manganese(II) bromide (P-3m1, #164) / r2SCAN+U+rVV10 and HSE06 / vibrational frequency with the highest IR intensity 143 1/cm / intensity of the strongest infrared line 325 km/mol / sum of infrared (IR) band intensities 379 km/mol / ω_LO,max 238 1/cm
ordered Hg0.5Zn0.5S (P-4m2, #115), absolute temperature 300 K / r2SCAN meta-GGA / a-axis lattice thermal conductivity of a single 100 nm grain 2.4 W/m·K / lattice thermal conductivity κ_L of an individual 100 nm crystallite along the b axis 2.4 W/m·K / lattice thermal conductivity along the c axis within a single 100 nm grain 0.92 W/m·K
La3ScO6 (R-3, #148), holes / HSE06 with spin–orbit coupling (remark: The holes are so heavy that they may hop rather than move in bands, which the calculation assumes) / Seebeck coefficient (1e+18 cm⁻³ doping, 900 K) 863 μV/K / Seebeck coefficient (1e+19 cm⁻³ doping, 900 K) 664 μV/K / Seebeck coefficient (1e+20 cm⁻³ doping, 900 K) 466 μV/K / Seebeck coefficient (1e+21 cm⁻³ doping, 900 K) 268 μV/K
YFeF5 (C2/c, #15) / r2SCAN+U / average on-site harmonic force constant for yttrium 271 N/m / average on-site harmonic force constant for iron 203 N/m / average on-site harmonic force constant for fluorine 105 N/m
niobium titanium phosphate (R3c, #161), holes / HSE06 with spin–orbit coupling (remark: The holes are so heavy that they may hop rather than move in bands, which the calculation assumes) / Seebeck coefficient (1e+18 cm⁻³ doping, 900 K) 825 μV/K / Seebeck coefficient (1e+19 cm⁻³ doping, 900 K) 627 μV/K / Seebeck coefficient (1e+20 cm⁻³ doping, 900 K) 428 μV/K / Seebeck coefficient (1e+21 cm⁻³ doping, 900 K) 231 μV/K
half-Heusler TiIrSb, electrons / r2SCAN with spin–orbit coupling (remark: The undoped crystal's own electrons and holes change the coefficient by 10 μV/K or more up to 10¹⁹ per cm³ at 900 K, and the second set's often at heavier doping and lower temperature too. Those values hang on the gap, and on giving electrons and holes the same relaxation time. HSE06 gives these bands a gap of 1.59 eV) / maximum PF/τ at 300 K 16 ×10¹⁰ W/(m K² s) / maximum PF/τ at 600 K 51 ×10¹⁰ W/(m K² s) / maximum PF/τ at 900 K 78 ×10¹⁰ W/(m K² s)
ordered CuGaSe1.5S0.5 (C2, #5), Cu 2p3/2 core level / HSE06 hybrid DFT / binding energy E_B (E_VBM = 0) 929.64 eV
VIrGe (F-43m) / r2SCAN meta-GGA / max. phonon frequency 311 1/cm / highest zone-centre LO frequency 290 1/cm / average phonon wavenumber 202 1/cm / Debye temperature from the mean phonon frequency 387 K / maximum phonon gap 0 1/cm / vibrational zero-point energy 37.6 meV/atom